DFT results

We ran r²SCAN+U+rVV10 on distorted infinite-layer FeCaO₂ and found that its compression modulus is 113 GPa.
When Ca2Ni6As5 (I4/mmm) is calculated with DFT-r2SCAN, the compression modulus is 105 GPa.
When cubic Ti₃ZrN₄ (#221) is calculated with r²SCAN+rVV10, the compression modulus is 286 GPa.
We ran DFT-r2SCAN on orthorhombic VCa₃N₃ (#63) and found that its compression modulus is 94 GPa.
When orthorhombic Al₂AuTm (#63) is calculated with DFT-r2SCAN, the compression modulus is 109 GPa.
We ran r²SCAN+rVV10 on tetragonal La₅SbTe₄ (#139) and found that its compression modulus is 60 GPa.
We ran DFT-r2SCAN on orthorhombic Sn₃AlLa₃ (#63) and found that its compression modulus is 54 GPa.
When SiP2O7 (P63/m) is calculated with DFT-r2SCAN, the compression modulus is 95 GPa.
We ran r²SCAN+rVV10 on orthorhombic thallium(I) orthovanadate (Tl₃VO₄) (#44) and found that its compression modulus is 34 GPa.
We ran DFT-r2SCAN on orthorhombic BiOS (#64) and found that its compression modulus is 91 GPa.
When orthorhombic FeV₂Si (#40) is calculated with DFT-r2SCAN, the compression modulus is 177 GPa.
We ran r²SCAN+rVV10 on NaNb6Te8 (P-3) and found that its compression modulus is 71 GPa.
We ran r²SCAN+rVV10 on AgCuIn2S4 (I-4) and found that its compression modulus is 70 GPa.
When trigonal Ca₂H₃Br (#164) is calculated with DFT-r2SCAN, the compression modulus is 45 GPa.
When orthorhombic BiAsSe₃ (#62) is calculated with r²SCAN+D4, the compression modulus is 26 GPa.
When GdScO3 (P63cm) is calculated with DFT-r2SCAN, the compression modulus is 158 GPa.
We ran DFT-r2SCAN on rhombohedral Ti₅C₄O (#166) and found that its compression modulus is 248 GPa.
When tetragonal ZnBa₂N₂ (#139) is calculated with r²SCAN+rVV10, the compression modulus is 61 GPa.
When Zr2GeN (P63/mmc) is calculated with DFT-PBEsol, the compression modulus is 169 GPa.
When Rb2TiTeO6 (Fm-3m) is calculated with DFT-r2SCAN, the compression modulus is 164 GPa.
We ran DFT-r2SCAN on Hf15ReO32 (P1) and found that its compression modulus is 213 GPa.
We ran DFT-r2SCAN on BaAgSF (P4/nmm) and found that its compression modulus is 58 GPa.
We ran DFT-r2SCAN on Mg3Rh2Hg (P4/mmm) and found that its compression modulus is 98 GPa.
When orthorhombic potassium tetraselenotungstate (K₂WSe₄) (#62) is calculated with r²SCAN+rVV10, the compression modulus is 19 GPa.
We ran DFT-PBEsol on Rh2Sn (Pnma) and found that its compression modulus is 207 GPa.
When trigonal Hg₄SeS₃ (#152) is calculated with DFT-r2SCAN, the compression modulus is 16 GPa.
We ran r²SCAN+rVV10 on LaBiSe (P4/nmm) and found that its compression modulus is 65 GPa.
When spinel zinc iron oxide (#227) is calculated with DFT-r2SCAN, the compression modulus is 183 GPa. Experimentally, ZnFe2O4 (Fd-3m) has a bulk modulus of 180 GPa (spinel, 298 K, isothermal, second-order Birch-Murnaghan fit, high-pressure X-ray diffraction).
When hexagonal tantalum monosulfide (TaS) (#187) is calculated with DFT-r2SCAN, the compression modulus is 210 GPa.
When monoclinic Cs₆Ge₂O₇ (#14) is calculated with DFT-r2SCAN, the compression modulus is 34 GPa.
We ran DFT-r2SCAN on tetragonal dicopper antimonide (Cu₂Sb) (#129) and found that its compression modulus is 102 GPa.
When orthorhombic InCu₂Mg₆ (#71) is calculated with DFT-r2SCAN, the compression modulus is 51 GPa.